| Formula | System | Functional | Remark | Atoms-in-molecules (AIM) charge on Cl in the ground state [e] | Bader charge of Cl with the core hole (hole charge included) [e] | Screening electrons gained by the adsorbate with the core hole (Bader count, which overstates charge transfer) |
|---|---|---|---|---|---|---|
| hydroxylated monoclinic ZrO2(-111) surface (4.5 bridging OH/nm²) | Cl atom (bonded to Si; accepting an H bond from O) of intact adsorbed Si2Cl6, surface concentration Γ = 0.75 nm⁻² | r2SCAN on r2SCAN+rVV10 geometries | partly dissociated, with a bond stretched by over 18%; a bond of the surface opens | -0.74 | -0.03 | 0.16 |